crystal, system, method, remark, result
"H-covered Si(110) surface, apart from the reacting sites", "reaction Cl* + H* → HCl(g) (recombinative desorption) at two top atoms that face each other across a trough (Si-Cl and Ge-H), A = 1.25 nm² per surface cell", r2SCAN+rVV10, -, "zero-point energy correction to the activation energy -0.09 eV; zero-point correction to ΔE_rxn, to the separated products -0.07 eV"
otherwise clean InN(10-10), "reaction In(CH3)2* → InCH3* + CH3* (decomposition of an adsorbed fragment; the group's CH3 moves to a surface In atom that is three or more bonds from its site, and its In atom bonds to a surface N atom that is two bonds from its site) at two bonded surface atoms (In-H and N-In(CH3)2), 1.61 nm² cell", r2SCAN+rVV10, the surface rearranged as it relaxed, "zero-point correction to the activation barrier, from the start of the path 0.00 eV"